Calculated properties

compound	symmetry	case	observed	method	remark	result
InScO3	No. 167	-	-	PBEsol	-	computed Eg (direct) 1.893 eV
trigonal Se	P3221	+2% biaxial strain in the (0001) plane, other dimensions held	unstrained Se (grey (trigonal), P3121): band gap 1.8 eV	HSE06@PBE	-	computed band gap 1.13 eV
Mg3ZnO4	Imm2	+2% uniaxial strain along [100]	-	PBE	-	hole effective mass (harmonic mean over directions) 1.950 m₀; E(ε) − E(0) 1.294 meV atom⁻¹; axial stress under uniaxial loading (tensile positive) 1.859 GPa
Sr2HfNbO6	I4/m	-	-	MACE-MPA-0 (machine-learned potential)	without LO-TO splitting	highest Γ-point phonon frequency 695 cm⁻¹